We ran DFT-r2SCAN on a Ga atom (bonded to 4 O; 3.61 Å from the defect) at an O vacancy (charge 0; the missing O was bonded to 2 Ga and 2 Zn; nearest metals Ga at 1.5 Å, Ga at 1.7 Å, Zn at 2.5 Å, Zn at 2.6 Å and Ga at 3.3 Å) in amorphous oxide of Ga and Zn in the atomic ratio 5:1 (remark: not checked against measurements; a learned potential made the glass; with the core hole its sign may differ) and found that its initial-state Ga 1s binding energy relative to the average for gallium in the defect-free film is 0.30 eV and its initial-state Ga 1s core-level shift (CLS) from the same atom's binding energy in the pristine structure is -0.01 eV.

When C2H5* ⟶ CH3CH* + H* at the Si-terminated (011) facet of RhSi (MnP structure type, lattice constants b < a < c) is calculated with harmonic transition-state theory on optB88-vdW//rev-vdW-DF2 (remark: the same calculation in rev-vdW-DF2 missed its lab check on barriers), the decadic logarithm of the forward rate coefficient in s⁻¹ at 200 °C is 0.4, the decadic logarithm of the forward rate coefficient in s⁻¹ at 300 °C is 2.5, the decadic logarithm of the forward rate coefficient in s⁻¹ at 400 °C is 4.0 and the log10 kb (s⁻¹ per site, unit coverages) at 300 °C is 8.8.